First-principles data

1. Cr1 Mn1 Ru1 Si1 (I-4m2): r2SCAN energy above the convex hull 101 meV per atom, E_coh per atom 4.72 eV per atom, electronic density of states at the Fermi level N(E_F) 0.44 per eV per atom, bare Sommerfeld coefficient 4.16 mJ/(mol K²), theoretical density 7.54 g/cm^3
2. Bi2O2Te (112)/InN (10-10): r2SCAN+rVV10 interface dipole potential 0.02 eV
3. Ca2 O3 V1 (P-3m1): r2SCAN Curie–Weiss temperature -649 K
4. Cl8 Hg2 Os1 (C2/m): r2SCAN+rVV10 electric field gradient (EFG) V_zz at mercury nuclei -34.8 ×10²¹ V/m², asymmetry parameter η of the Hg EFG tensor 0.13, Hg NQCC (absolute value) 326 MHz, highest Hg NQR frequency 163 MHz, electric field gradient (EFG) V_zz at osmium nuclei 8.50 ×10²¹ V/m², asymmetry parameter η of the Os EFG tensor 0.28
5. BaSr4Ir (C2/c): r2SCAN Ir NQCC (absolute value) 94.5 MHz, highest Ir NQR frequency 49.7 MHz
6. Al2 Fe2 Ir1 Mn2 Pt1 (P-4m2), Mössbauer signal from 193Ir nuclei: r2SCAN ΔE_Q(Ir) 1.64 mm/s, electric field gradient (EFG) V_zz at iridium nuclei 9.35 ×10²¹ V/m², asymmetry parameter η of the Ir EFG tensor 0.93
7. Li2W2O7 (P-1), Cl on O's site, site 2i at 0.08 0.71 0.87, in the growth that favours it most: r2SCAN with HSE06 band edges (remark: further charges may be stable) formation energy at the VBM for charge state +1 -2.15 eV
8. Co1 Nb2 Pt9 (P4/mmm): r2SCAN + SOC orbital moment of Nb for a-axis magnetisation 0.002 μB, Nb orbital moment for magnetization along the b axis -0.001 μB
9. Mg1 Ni4 O9 (P2/c): r2SCAN+U shifted to the HSE06 gap α at 589 nm (direct transitions only) 34 per μm
10. Mn1 Zn15 (P-6m2): r2SCAN + SOC magnetic anisotropy constant K -0.0097 MJ/m³, magneto-crystalline anisotropy energy E_MCA -0.014 meV per magnetic atom
11. ScCoPdZn (F-43m): r2SCAN mean spins by Hirshfeld partitioning (Co) 1.39 μB
12. palladium diphosphide (PdP2) (C2/c): GW (G0W0 from r2SCAN) calculated band gap E_g 0.81 eV; vs experiment: band gap = 0.65 eV
13. Fe6 V5 Zn1 (Immm): r2SCAN + SOC magnetic anisotropy constant K 0.039 MJ/m³, magneto-crystalline anisotropy energy E_MCA 0.0034 meV per magnetic atom
14. germanium ditelluride (GeTe2) (I-42d): HSE06 + SOC undoped Seebeck coefficient at room temperature -4 uV/K
15. Au1 Li1 Te3 Th1 (Cmcm): r2SCAN+rVV10 Au NQCC (absolute value) 11.8 MHz, highest Au NQR frequency 5.91 MHz
16. Pt5 Si1 Tl1 (P4/mmm): r2SCAN width of the photon-energy range with hyperbolic dispersion 0.00 eV
17. BaCuScTe2Se (Cmcm), interstitial H: HSE06 (−1/+1) level relative to the valence band maximum 0.66 eV, (−1/+1) level's depth below the conduction band minimum 0.36 eV
18. tungsten telluride (WTe2) (P-6m2): r2SCAN+rVV10 shifted to the HSE06 gap optical absorption edge at 10 μm⁻¹ (direct transitions only) 2.10 eV, α at 589 nm (direct transitions only) 10 per μm
19. Mg4 Pd7 Pt1 (P-1): r2SCAN electric field gradient (EFG) V_zz at platinum nuclei 11.8 ×10²¹ V/m², asymmetry parameter η of the Pt EFG tensor 0.84
20. F1 Na1 O4 S1 Zn1 (C2/c), p-type transport: HSE06 + SOC thermoelectric power (TEP) at 600 K with doping of 1e+18 per cubic centimetre 788 uV/K, thermoelectric power (TEP) at 600 K with doping of 1e+19 per cubic centimetre 589 uV/K, thermoelectric power (TEP) at 600 K with doping of 1e+20 per cubic centimetre 392 uV/K, thermoelectric power (TEP) at 600 K with doping of 1e+21 per cubic centimetre 202 uV/K
21. Ba2Si3O8 (P21), interstitial Ba, in the growth that favours it most: r2SCAN with HSE06 band edges (remark: further charges may be stable) formation energy at the VBM for charge state +2 -4.88 eV, formation energy at the VBM for charge state +1 0.55 eV, formation energy at the VBM for charge state 0 4.71 eV
22. MoN on β-Ga2O3(-201): r2SCAN with HSE06 band edges (remark: this method failed its lab check) electron barrier height 0.11 eV, hole barrier height 4.08 eV
23. Co2 Ga2 Mg1 (P4/m): r2SCAN (remark: The state that began with all its spins parallel lies 49 meV per spin above this order in r2SCAN, which is far less than in the model. So its spins don't follow the model, and none of these values can be relied on) T_N 603 K, T_ord (mean field) 730 K, Curie–Weiss temperature -217 K, magnon band width 525 meV, max. magnon speed 140 km/s, smallest spin wave velocity 80 km/s
24. Al2 Co4 La3 (C2/m): r2SCAN spin-wave stiffness constant D 441 meV Å², exchange stiffness 5.2 pJ/m
25. hexagonal La2O3 (P-3m1), W on La's site: r2SCAN with HSE06 band edges (remark: further charges may be stable) (+2/+3) level relative to the valence band maximum 3.40 eV, (+2/+3) level's depth below the conduction band minimum 1.89 eV, (0/+2) level relative to the valence band maximum 3.68 eV, (0/+2) level's depth below the conduction band minimum 1.61 eV, (−1/0) level relative to the valence band maximum 4.25 eV, (−1/0) level's depth below the conduction band minimum 1.04 eV
26. Br7 Cs3 Ir1 (P4/mbm): r2SCAN+rVV10 electric field gradient (EFG) V_zz at iridium nuclei -38.3 ×10²¹ V/m², asymmetry parameter η of the Ir EFG tensor 0.01, Ir NQCC (absolute value) 757 MHz, highest Ir NQR frequency 378 MHz
27. Cr1 Hf1 Si1 (Pnma): r2SCAN energy above the convex hull 11 meV per atom
28. Cl3 Cr1 F1 Tl2 (Cmmm): HSE06 maximum absolute site-projected moment within Cr spheres 3.06 μB
29. Mg1 Na2 Pa1 Se4 (P2/m): r2SCAN+rVV10 calculated band gap E_g 0.71 eV
30. Ir(111) on Sr-ended SrVO3(001) (cubic perovskite structure): r2SCAN+rVV10 interface distance d_int 3.10 angstrom
31. Pd3 Pt3 Rh2 (Immm): r2SCAN spin-wave stiffness constant D 676 meV Å², exchange stiffness 11 pJ/m
32. Ag1 Ba1 Ca1 (I4mm): r2SCAN free-carrier plasma frequency 3.44 eV, root mean square (RMS) electron velocity on the Fermi surface 4.89 ×10⁵ m/s, ρλ 21.9 ×10⁻¹⁶ Ω m², minimum plasma frequency 2.85 eV, max. plasma freq. 3.70 eV, product of bulk resistivity and mean free path (ρ_0λ) along the optimal axis 18.9 ×10⁻¹⁶ Ω m²